DFT results

With HSE12s, we obtain for Fe3Al in Fm-3m (remark: doubtful: the cells may be in different spin or electronic states, so their differences needn't come from the stated change; without LO-TO splitting) a highest phonon wavenumber at q = 0 (without LO–TO splitting) of 304 1/cm.